| formula | space group | system | method | remark | result |
|---|---|---|---|---|---|
| WCo$_{2}$Al | Fm-3m, #225 | FM ordering | SCAN | doubtful | density of states within about 0.4 eV of the Fermi energy 0.402 states/eV per atom; spin polarization P close to the Fermi level 76.22 % |
| Ca$_{3}$LaGe$_{8}$ | P-4m2, #115 | - | PW91 | - | density of states within about 0.4 eV of the Fermi energy 0.310 states/eV per atom |
| VTaGe$_{4}$ | Pmc2$_{1}$, #26 | [001] axis strained uniaxially by -1% | rSCAN | - | density of states within about 0.4 eV of the Fermi energy 0.542 states/eV per atom |
| ordered YPt$_{4}$Ga$_{0.5}$Al$_{0.5}$ | Cmmm, #65 | in the Y$_{2}$Ni$_{8}$GaAl lattice | PBE | - | density of states within about 0.4 eV of the Fermi energy 0.318 states/eV per atom |